Calculated properties

| Crystal | System | Method | PE gain (t = 148.3 fs) [eV] |
|---|---|---|---|
| Si(110), with one H on each top Si atom, then modified (added HF: 3.2 per nm²) | recoil ejection of SiH2F from the surface, kick along the outward normal to the group SiH2F as a whole, which has 1 Si-Si bond to the surface and whose Si lies 0.95 Å below the highest atom, 1.25 nm² cell at 0 K, one trajectory after a recoil of 5.3 eV | r²SCAN molecular dynamics | 3.76 |